{"compound": "trigonal Al₃BN₂P₂", "space_group": "P3m1", "system": "neutral B-on-Al antisite (site 2 of 3), 32-atom cell, from the pure elements", "method": "r2SCAN", "defect formation energy [eV]": 3.84}
{"compound": "tetragonal In₃BiTe₄", "space_group": "I4/mmm", "system": "neutral Bi-on-In antisite (site 2 of 2), 32-atom cell, from the pure elements", "method": "vdW-DF2", "remark": "doubtful: it includes the strain energy of another functional's geometry", "defect formation energy [eV]": 0.59}
{"compound": "tetragonal Ti₂Ni₉Zn", "space_group": "P4/mmm", "system": "neutral vacancy on the Ti sublattice, 48-atom cell, from the pure elements", "method": "PET-OMat-S (machine-learned potential)", "defect formation energy [eV]": 4.05}
{"compound": "cubic Ta₃In", "space_group": "Pm-3n", "system": "neutral vacancy on the Ta sublattice, 32-atom cell, Ta-rich", "method": "r2SCAN", "defect formation energy [eV]": 1.92}
{"compound": "triclinic Y₂Ta₂C₃", "space_group": "P-1", "system": "neutral vacancy on the C sublattice (next to 2 Ta), 35-atom cell, from the pure elements", "method": "MACE-MPA-0 (machine-learned potential)", "defect formation energy [eV]": 1.74}
{"compound": "Mg3Pt3In2", "space_group": "P63/mcm", "system": "neutral Ne interstitial, 32-atom cell, from the pure elements", "method": "r²SCAN-L", "remark": "doubtful: it includes the strain energy of another functional's geometry", "defect formation energy [eV]": 1.45}
{"compound": "Ni₂SeS₃", "system": "neutral vacancy on the Ni sublattice (next to 6 S) in a sheet, 36-atom cell, from the pure elements", "method": "MACE-MPA-0 (machine-learned potential)", "defect formation energy [eV]": 2.47}
{"compound": "orthorhombic Sc₃ZrN₄", "space_group": "Cmmm", "system": "neutral vacancy on the Sc sublattice (site 2 of 2), 32-atom cell, from the pure elements", "method": "PBEsol", "defect formation energy [eV]": 5.96}
{"compound": "rhombohedral BaSrNCl", "space_group": "R3m", "system": "neutral O interstitial, 28-atom cell, from the pure elements", "method": "PBEsol", "defect formation energy [eV]": -2.79}
{"compound": "rhombohedral Mg₂ScSbO₆", "space_group": "R3", "system": "neutral vacancy on the O sublattice (site 2 of 2), 40-atom cell, from the pure elements", "method": "PBEsol", "defect formation energy [eV]": 4.75}
{"compound": "orthorhombic Pt₃NiCu₄", "space_group": "Amm2", "system": "neutral Pt-on-Cu antisite (next to 7 Cu and 5 Pt), 32-atom cell, from the pure elements", "method": "r2SCAN", "defect formation energy [eV]": 0.23}
{"compound": "trigonal CoGa₂Al₆", "space_group": "P31m", "system": "neutral vacancy on the Ga sublattice, 54-atom cell, from the pure elements", "method": "r²SCAN+SOC", "remark": "doubtful", "defect formation energy [eV]": 1.56}
{"compound": "monoclinic In₅GaN₄As₂", "space_group": "Cm", "system": "neutral vacancy on the In sublattice (site 2 of 5), 24-atom cell, from the pure elements", "method": "r²SCAN+SOC", "remark": "doubtful: it includes the strain energy of another functional's geometry", "defect formation energy [eV]": 4.31}
{"compound": "cubic Fr₂KAgF₆", "space_group": "Fm-3m", "system": "neutral F self-interstitial, 30-atom cell, from the pure elements", "method": "r2SCAN", "defect formation energy [eV]": 0.50}
{"compound": "MnZn2O3", "space_group": "Cc", "system": "neutral Mn vacancy, 36-atom cell, from the pure elements", "method": "HSE06", "remark": "doubtful: it includes the strain energy of another functional's geometry", "defect formation energy [eV]": 5.19}
{"compound": "orthorhombic TiSi₃C₄", "space_group": "Amm2", "system": "neutral Li interstitial, 64-atom cell, from the pure elements", "method": "LDA", "remark": "doubtful: it includes the strain energy of another functional's geometry", "defect formation energy [eV]": 0.43}
{"compound": "Ti2PdSi2", "space_group": "C2/m", "system": "neutral Pd-on-Ti antisite (site 1 of 2), 30-atom cell, from the pure elements", "method": "AM05", "remark": "doubtful: it includes the strain energy of another functional's geometry", "defect formation energy [eV]": 0.82}
{"compound": "trigonal LaPbSbO₆", "space_group": "P312", "system": "neutral vacancy on the O sublattice, 27-atom cell, from the pure elements", "method": "HSE06", "remark": "doubtful: it includes the strain energy of another functional's geometry", "defect formation energy [eV]": 2.47}
{"compound": "TiAgCuAl9", "space_group": "P4mm", "system": "neutral Ag-on-Al antisite (next to 8 Al and 4 Ti), 24-atom cell, from the pure elements", "method": "LDA", "remark": "doubtful: it includes the strain energy of another functional's geometry", "defect formation energy [eV]": 0.46}
{"compound": "triclinic Ca₃IrSn₃", "space_group": "P-1", "system": "neutral Ca self-interstitial, 28-atom cell, from the pure elements", "method": "PBEsol", "defect formation energy [eV]": 1.03}
{"compound": "Zr6Al2P", "space_group": "P31m", "system": "neutral Al-on-P antisite, 54-atom cell, from the pure elements", "method": "LDA", "remark": "doubtful: it includes the strain energy of another functional's geometry", "defect formation energy [eV]": 3.16}
{"compound": "tetragonal CrNi₁₄Ga", "space_group": "P4/mmm", "system": "neutral Ga-on-Ni antisite (site 3 of 5), 32-atom cell, from the pure elements", "method": "r2SCAN", "defect formation energy [eV]": -0.92}
{"compound": "cubic HfWZn₄", "space_group": "F-43m", "system": "neutral vacancy on the Zn sublattice, 24-atom cell, from the pure elements", "method": "PBEsol", "defect formation energy [eV]": 1.95}
{"compound": "pyrite-type cadmium peroxide", "system": "neutral Li interstitial, 24-atom cell, Cd-rich", "method": "AM05", "remark": "doubtful: it includes the strain energy of another functional's geometry", "defect formation energy [eV]": -0.61}